| compound | symmetry | case | functional | remark | result |
|---|---|---|---|---|---|
| Ca3AlO | Pm-3m | +1% axial strain in the [110] direction | r2SCAN | doubtful: the k-mesh, or the interpolation on it, may be too coarse | elastic strain energy 0.618 meV atom⁻¹; longitudinal stress in uniaxial tension (+) or compression (−) 0.901 GPa |
| Cd2Zr3O8 | C2/m | -2.4% axial strain in the [001] direction | PET-MAD-S 1.6 (machine-learned potential) | - | elastic strain energy 4.262 meV atom⁻¹; longitudinal stress in uniaxial tension (+) or compression (−) -3.663 GPa |
| alpha-cristobalite silica | - | biaxial ε∥ = +2%, (100) plane | PET-OMat-S (machine-learned potential) | doubtful | elastic strain energy -1.628 meV atom⁻¹; mean biaxial stress (tension positive) 0.724 GPa |
| chalcopyrite CuAlSe2 | I-42d | +2.25% uniaxial strain along [110], other dimensions held | PBEsol | - | elastic strain energy 3.886 meV atom⁻¹; longitudinal stress in uniaxial tension (+) or compression (−) 2.563 GPa |
| TaRhNi4 | F-43m | +1.5% biaxial strain in the (001) plane, other dimensions held | PBEsol | doubtful: two programs disagree under PBEsol | elastic strain energy 9.720 meV atom⁻¹ |
| Mg2Zn3Se4Te | R3m | -3.6% axial strain in the [1-100] direction | SevenNet-l3i5 (machine-learned potential) | - | elastic strain energy 5.006 meV atom⁻¹; longitudinal stress in uniaxial tension (+) or compression (−) -1.625 GPa |
| CdGa4P4Se | R3m | +0.5% axial strain in the [0001] direction | PBEsol | - | elastic strain energy 0.238 meV atom⁻¹; longitudinal stress in uniaxial tension (+) or compression (−) 0.714 GPa |
| 2H-tin disulfide | - | +1.2% shear, axes [0001] and [11-20] | PBEsol+D3 | - | elastic strain energy 0.165 meV atom⁻¹; τ 0.216 GPa |